Computed values

At the SCAN level, SbGaN2 in P3m1, no. 156 shows a volume per atom of 16.3 Å3/atom. At the PBE level, ScAlN2 (scandium aluminum nitride) in Cm, no. 8 (+3% [001] uniaxial strain, lateral dimensions fixed) (remark: doubtful) shows a mh* (harmonic average over directions) of 2.355 m₀. At the HSE06 level, ScMg2Se3F in P-6m2, no. 187 (+3% (0001) biaxial strain, out-of-plane dimension fixed) shows a calculated band gap of 2.61 eV. At the PBE level, Pb2ZrSnO6 in Pmm2 shows a calculated lowest direct band-gap energy E_dir of 1.897 eV.